DFT results

We ran PBEsol on Cd15 Pt1 (space group #187) (remark: without LO-TO splitting) and found that its highest optical phonon frequency at Γ is 148 cm-1.

We ran PET-MAD-S 1.6+D3(BJ) (machine-learned potential) on Cs2SnF4I2 (space group I4/mmm) (remark: without LO-TO splitting) and found that its highest optical phonon frequency at Γ is 507 cm-1.

We ran HSE12s on Rh7 Zn1 (space group #225) (remark: without LO-TO splitting) and found that its highest optical phonon frequency at Γ is 258 cm-1.

We ran PET-MAD-S 1.6 (machine-learned potential) on Au1 Cd1 K1 Se2 (space group #13) (remark: without LO-TO splitting) and found that its highest optical phonon frequency at Γ is 231 cm-1.

We ran PBEsol on LaCN2Cl (space group P21/m) (-3.6% biaxial strain in the (001) plane, other dimensions held) (remark: without LO-TO splitting) and found that its highest optical phonon frequency at Γ is 2133 cm-1.

We ran rVV10 on C6H8N2O2 (space group #14) (at 4 GPa) (remark: without LO-TO splitting) and found that its highest optical phonon frequency at Γ is 3124 cm-1.

We ran SevenNet-l3i5 (machine-learned potential) on LaLuAl2O6 (space group P4/mmm) (remark: without LO-TO splitting) and found that its highest optical phonon frequency at Γ is 768 cm-1.

When Ag2 Fe4 Pt3 (space group #12) is calculated with SevenNet-0 (machine-learned potential) (remark: without LO-TO splitting), the highest optical phonon frequency at Γ is 242 cm-1.

We ran LDA on YCrRh6 (space group P4/mmm) (remark: without LO-TO splitting) and found that its highest optical phonon frequency at Γ is 257 cm-1.

When Cd1 Pb1 Sn1 Te3 (space group #156) is calculated with PBEsol (remark: without LO-TO splitting), the highest optical phonon frequency at Γ is 130 cm-1.

We ran PBEsol on Co1 Pt6 Sn1 (space group #123) (remark: without LO-TO splitting) and found that its highest optical phonon frequency at Γ is 196 cm-1.

We ran optB86b-vdW on ytterbium monoselenide (YbSe) (space group #221) (remark: without LO-TO splitting) and found that its highest optical phonon frequency at Γ is 88 cm-1.

We ran PBEsol on Au2 Cd1 La1 Zn2 (space group #164) (remark: doubtful: it relaxed to a cell whose proportions differ from the given one's by over 8%; without LO-TO splitting) and found that its highest optical phonon frequency at Γ is 176 cm-1.

We ran PBEsol on Eu4 In3 Mg1 (space group #166) (remark: without LO-TO splitting) and found that its highest optical phonon frequency at Γ is 175 cm-1.

When Ca2ZrPdO6 (space group Fm-3m) is calculated with MACE-MPA-0 (machine-learned potential) (remark: without LO-TO splitting), the highest optical phonon frequency at Γ is 803 cm-1.

We ran SevenNet-0 (machine-learned potential) on Ga5 Mg1 Ni1 (space group #123) (remark: without LO-TO splitting) and found that its highest optical phonon frequency at Γ is 227 cm-1.

We ran PET-MAD-S 1.6 (machine-learned potential) on As1 Ga5 N4 (space group #160) (remark: without LO-TO splitting) and found that its highest optical phonon frequency at Γ is 686 cm-1.

We ran PBEsol on Ca1 O7 V2 Zn1 (space group #5) (remark: without LO-TO splitting) and found that its highest optical phonon frequency at Γ is 897 cm-1.

When C23H11F5O2S2 (space group P-1) (at 1.5 GPa) is calculated with rVV10 (remark: without LO-TO splitting), the highest optical phonon frequency at Γ is 3199 cm-1.

We ran PET-MAD-S 1.6 (machine-learned potential) on Al3 As1 Bi4 In2 (space group #160) (remark: without LO-TO splitting) and found that its highest optical phonon frequency at Γ is 346 cm-1.

When As1 Hf1 P1 Ti1 (space group #186) is calculated with PET-MAD-S 1.6 (machine-learned potential) (remark: without LO-TO splitting), the highest optical phonon frequency at Γ is 394 cm-1.

We ran HSE06 on Ag1 Pd2 Zr1 (space group #194) (remark: without LO-TO splitting) and found that its highest optical phonon frequency at Γ is 212 cm-1.

When Cl1 In1 Sb2 Se4 (space group #12) is calculated with PBEsol (remark: without LO-TO splitting), the highest optical phonon frequency at Γ is 196 cm-1.

We ran rev-vdW-DF2 on Cl3 H4 N1 Pb1 (space group #146) (remark: without LO-TO splitting) and found that its highest optical phonon frequency at Γ is 3281 cm-1.